Calculated properties

Formula  System  Theory  Remark  Result
dissociation of adsorbed cyclo[CCHCHCHCH] into cyclo[CCCHCHCH]* and H* on Al/Ir-terminated IrAl(110)  -  rev-vdW-DF2  this method missed its lab check  activation barrier from the adsorbed reactant 0.47 eV
bond scission of adsorbed CH3C(O)NCH that gives CH3C(O)NC* and H* on cobalt (0001)  -  optB88-vdW//rev-vdW-DF2  the same calculation in rev-vdW-DF2 missed its lab check  activation barrier from the adsorbed reactant 0.43 eV
bond scission of adsorbed BHBr2 that gives BHBr* and Br* on molybdenum (110)  -  r2SCAN+rVV10//rev-vdW-DF2  the same calculation in rev-vdW-DF2 missed its lab check; the saddle is mainly another motion than the bond's breaking  activation barrier from the adsorbed reactant 0.01 eV; energy of the transition state relative to the gas-phase reactant -3.03 eV
the reaction SiF2I2* → SiF2I* + I* on Si-terminated PtSi(011) (axes b < a < c)  -  optB88-vdW//rev-vdW-DF2  the same calculation in rev-vdW-DF2 missed its lab check; the barrier may be too low, as DFT didn't follow the whole path  activation barrier from the adsorbed reactant 0.26 eV; energy of the transition state relative to the gas-phase reactant -0.35 eV
dissociation of adsorbed Ta(NH3)Cl4 to adsorbed TaCl4 and NH3 on N-terminated ε-TaN(10-11)  -  RPBE//rev-vdW-DF2  -  activation barrier from the adsorbed reactant 0.88 eV
reaction Ni(CH2CHCH)* → Ni* + CH2CHCH* on Al/Ni-terminated NiAl(110) precovered with 6.4 Al(CH3) per nm²  surface cell area 0.94 nm²  optB88-vdW//rev-vdW-DF2  the same calculation in rev-vdW-DF2 missed its lab check on clean surfaces' barriers; the layer rearranges into a higher form than its reference, and a lower one may exist; an adsorbed state may be short-lived; the barrier may be far too high, as the path may not begin at the reactant's lowest pose; the saddle has no imaginary mode on a rigid slab; the barrier may be too low, as DFT didn't follow the whole path  activation barrier from the adsorbed reactant 1.07 eV; reverse activation barrier from the separately adsorbed products 1.31 eV
decomposition of SiH3Cl* to SiH2Cl* + H* over silicon-terminated tetragonal MoSi2(112) with preadsorbed oxygen (12.1 atoms/nm²)  surface cell area 1.24 nm²  rev-vdW-DF2  this method missed its lab check on clean surfaces' barriers; the surface itself rearranges; the layer has a lower arrangement that the search missed; may include a further rebuilding of the surface  activation barrier from the adsorbed reactant 1.42 eV; reverse activation barrier from the separately adsorbed products 1.58 eV
splitting of chemisorbed COH into adsorbed CO and a hydrogen adatom on Si-terminated NbSi2(10-12)  -  r2SCAN+rVV10//rev-vdW-DF2  the same calculation in rev-vdW-DF2 missed its lab check  activation barrier from the adsorbed reactant 0.53 eV
CH2C(C)NC* fragmentation step giving CH2CC* + CN* on a CoSi(100) slab with an Co/Si mixed termination  -  r2SCAN+rVV10//rev-vdW-DF2  the same calculation in rev-vdW-DF2 missed its lab check; the slab's lower magnetic state isn't used  activation barrier from the adsorbed reactant 1.12 eV
splitting of chemisorbed SiClF3 into adsorbed SiClF2 and a fluorine adatom on Si-terminated CoSi2(111)  -  optB88-vdW//rev-vdW-DF2  the same calculation in rev-vdW-DF2 missed its lab check  activation barrier from the adsorbed reactant 1.10 eV; energy of the transition state relative to the gas-phase reactant 0.76 eV
bond scission of adsorbed CH2CHC(O)CHCHCHC that gives CH2CHC(O)CHCCHC* and H* on rhodium (111)  -  RPBE//rev-vdW-DF2  -  activation barrier from the adsorbed reactant 0.68 eV
bond scission of adsorbed CH3C(C)CC(CH)CH2 that gives CH2C(C)CC(CH)CH2* and H* on ruthenium (10-15)  -  RPBE//rev-vdW-DF2  -  activation barrier from the adsorbed reactant 0.66 eV
reaction Ir(MeCp)(cod)* → Ir(cyclo[CCH2CH2CHCHCH2CH2CH])(MeCp)* + H* on Ir(211)  cod: 1,5-cyclooctadiene  r2SCAN+rVV10//rev-vdW-DF2  the same calculation in rev-vdW-DF2 missed its lab check  activation barrier from the adsorbed reactant 0.28 eV; energy of the transition state relative to the gas-phase reactant -4.79 eV
the reaction tmm* → CH2C(CH)CH2* + H* on Si-terminated tetragonal WSi2(112)  tmm: trimethylenemethane  RPBE//rev-vdW-DF2  -  activation barrier from the adsorbed reactant 1.46 eV
*BHOC(CF3)(CHC(CF3)(O)) dissociation to *hfac + *BH on Cu(111)  hfac: hexafluoroacetylacetonate  rev-vdW-DF2  this method missed its lab check  activation barrier from the adsorbed reactant 1.14 eV
reaction Ni(tmeda)* → Ni(CH3N(CH2)CH2CH2N(CH3)CH3)* + H* on Ni/Si-terminated NiSi(111)  tmeda: tetramethylethylenediamine  r2SCAN+rVV10//rev-vdW-DF2  the same calculation in rev-vdW-DF2 missed its lab check  activation barrier from the adsorbed reactant 1.62 eV
reaction Al(C2H5)2(acac)* → Al(C2H5)(acac)* + C2H5* on Al/Rh-terminated RhAl(110)  acac: acetylacetonate  rev-vdW-DF2  this method missed its lab check; DFT didn't follow the whole path  activation barrier from the adsorbed reactant 0.34 eV; energy of the transition state relative to the gas-phase reactant -1.32 eV
Al(CH3)3* dissociation to Al(CH3)2* + CH3* on RuAl(100)-Al  -  r2SCAN+rVV10//rev-vdW-DF2  the same calculation in rev-vdW-DF2 missed its lab check  activation barrier from the adsorbed reactant 1.13 eV; energy of the transition state relative to the gas-phase reactant -0.58 eV
the reaction Al(N(CH3)2)(iPr-amd)* → Al(iPr-amd)* + N(CH3)2* on Al/Co-terminated CoAl(110)  iPr-amd: N,N'-diisopropylacetamidinate  r2SCAN+rVV10//rev-vdW-DF2  the same calculation in rev-vdW-DF2 missed its lab check; the slab's lower magnetic state isn't used  activation barrier from the adsorbed reactant 0.60 eV
reaction SiCl3I* → SiCl3* + I* on Ru/Si-terminated CsCl-type RuSi(110)  -  r2SCAN+rVV10//rev-vdW-DF2  the same calculation in rev-vdW-DF2 missed its lab check  activation barrier from the adsorbed reactant 0.36 eV; energy of the transition state relative to the gas-phase reactant -0.48 eV
the reaction SiCl3* → SiCl2* + Cl* on Si-terminated C49-TiSi2(021) (axes a < c < b)  -  RPBE//rev-vdW-DF2  -  activation barrier from the adsorbed reactant 0.42 eV
reaction Rh(CH3C(O)CHC(CH2)O)* → Rh* + CH3C(O)CHC(CH2)O* on Si-terminated MnP-type RhSi(011) (axes b < a < c)  -  rev-vdW-DF2  this method missed its lab check  activation barrier from the adsorbed reactant 1.03 eV
the reaction Al(CH3)ClF* → Al(CH3)Cl* + F* on Al-terminated Al3Ti(110)  -  optB88-vdW//rev-vdW-DF2  the same calculation in rev-vdW-DF2 missed its lab check  activation barrier from the adsorbed reactant 0.57 eV; energy of the transition state relative to the gas-phase reactant -1.24 eV
reaction cyclo[C(CHCH3)CHCHCHCH]* → cyclo[C(CH)CHCHCHCH]* + CH3* on Ni-terminated δ-Ni2Si(100) (axes b < a < c)  -  rev-vdW-DF2  this method missed its lab check  activation barrier from the adsorbed reactant 1.57 eV; energy of the transition state relative to the gas-phase reactant -1.13 eV